Q: What does r2SCAN molecular dynamics give for the Ga primary knock-on atom (PKA) in gallium nitride (GaN) (space group P6₃mc) (WZ, PKA coordinated by 4 N, 192 atoms, 0 K, [0.91 -0.22 -0.69 -1] recoil, 48° to a PKA→bonded neighbor vector, impact parameter b = 0.9 Å for N 4.5 Å downrange, single run, E_PKA = 29.7 eV)?
A: The distance between the recoiling atom and its original site 59.61 fs into the recoil is 3.37 Å, the distance between the recoiling atom and its original site 87.02 fs into the recoil is 3.43 Å, the distance between the recoiling atom and its original site 129.04 fs into the recoil is 3.50 Å, the distance between the recoiling atom and its original site 195.19 fs into the recoil is 3.49 Å, the distance between the recoiling atom and its original site 291.45 fs into the recoil is 3.96 Å and the distance between the recoiling atom and its original site 433.42 fs into the recoil is 4.56 Å.

Task: estimate the r2SCAN molecular dynamics result for the B primary knock-on atom (PKA) in boron nitride (BN) (hexagonal BN structure, atom with 3 N neighbours, 192 atoms at 0 K, lattice from r2SCAN+rVV10, recoil direction [0.82 0.18 -1 0.92] (69° from a bond), passing 0.7 Å from the B atom 4.3 Å along the path, one run with a 35.7 eV recoil).
Answer: distance between the recoiling atom and its original site 2.23 fs into the recoil 0.55 Å, distance between the recoiling atom and its original site 3.13 fs into the recoil 0.77 Å, distance between the recoiling atom and its original site 4.53 fs into the recoil 1.09 Å, distance between the recoiling atom and its original site 7.01 fs into the recoil 1.61 Å, distance between the recoiling atom and its original site 10.33 fs into the recoil 2.25 Å and distance between the recoiling atom and its original site 15.37 fs into the recoil 3.08 Å

Q: What does r2SCAN molecular dynamics give for the F primary knock-on atom (PKA) in aluminum fluoride (AlF₃) (α-AlF₃ structure, struck atom bonded to 2 Al, 176-atom cell, T = 0 K, recoil about 3° from the reverse of one bond vector, 29° off the nearest bond vector, 57° to the c axis, passing 0.8 Å from the F atom 5.0 Å ahead, one 39.1 eV recoil run)?
A: The distance between the recoiling atom and its original site 2.82 fs into the recoil is 0.55 Å, the distance between the recoiling atom and its original site 3.97 fs into the recoil is 0.76 Å, the distance between the recoiling atom and its original site 6.44 fs into the recoil is 1.12 Å, the distance between the recoiling atom and its original site 9.54 fs into the recoil is 1.45 Å, the distance between the recoiling atom and its original site 14.05 fs into the recoil is 1.83 Å and the distance between the recoiling atom and its original site 20.32 fs into the recoil is 2.29 Å.

Task: estimate the r2SCAN molecular dynamics result for a recoiling As atom in AlAs (space group F-43m) (bonded to 4 Al, 144-atom cell at 0 K, kicked along [0.17 -1 0.01], 48° from pointing at a bonded neighbour, on a line that passes 1.6 Å from the Al atom 4.4 Å ahead, one trajectory after a recoil of 17.2 eV).
Answer: distance between the recoiling atom and its original site 6.41 fs into the recoil 0.42 Å, distance between the recoiling atom and its original site 8.15 fs into the recoil 0.53 Å, distance between the recoiling atom and its original site 11.72 fs into the recoil 0.76 Å, distance between the recoiling atom and its original site 19.39 fs into the recoil 1.20 Å, distance between the recoiling atom and its original site 27.86 fs into the recoil 1.64 Å and distance between the recoiling atom and its original site 39.62 fs into the recoil 2.20 Å